## Ca3Sb2S3 (No. 129)
r2SCAN meta-GGA results
total magnetic moment per atom: 0.00 μB/atom

## Co3B2 (No. 127)
r2SCAN meta-GGA results
shear modulus G: 96 GPa
elastic modulus: 258 GPa

## Sc2MoN4 (No. 18)
r2SCAN meta-GGA results
formation enthalpy: -1.34 eV per atom

## Cs4Li2Cu4NiAlF24 (No. 10)
r2SCAN+U results
remark: the magnetic order is undecided
total magnetic moment per atom: 0.03 μB/atom

## R8 Ge (R-3), (10-11) surface
r2SCAN meta-GGA results
vacuum work function: 4.62 eV
experiment: Ge (Fd-3m): work function = 4.56 eV (thermal work function)

## NaLiS (No. 129)
r2SCAN+rVV10 results
shear modulus G: 24 GPa
elastic modulus: 60 GPa

## Mg3ScAlN4 (No. 15)
r2SCAN meta-GGA results
calculated density: 3.18 g/cm³
E_compound − E_competing phases: 16 meV atom⁻¹
cohesive energy: 4.89 eV per atom

## Rh2Sn6Ge (No. 12)
r2SCAN meta-GGA results
calculated density: 8.24 g/cm³
E_compound − E_competing phases: 73 meV atom⁻¹
cohesive energy: 4.01 eV per atom
D(E_F): 0.27 per eV per atom

## Mn3Cu4Te (No. 38)
r2SCAN meta-GGA results
total magnetic moment per atom: 0.00 μB/atom

## FeTa3N6 (No. 12)
r2SCAN+rVV10 results
theoretical energy band gap: 0.00 eV

## Hf2ZrTaGaSi (C2)
r2SCAN meta-GGA results
formation enthalpy: -0.60 eV per atom

## InOsO4 (No. 30)
r2SCAN meta-GGA results
E(lowest non-altermagnetic order) − E(lowest altermagnetic order): -19.4 meV per magnetic atom